Simulation summary

GGA-PBE run on Mg5CdO6 [P2/m, monoclinic] finished: direction-averaged hole mass mh (harmonic mean) = 1.121 mₑ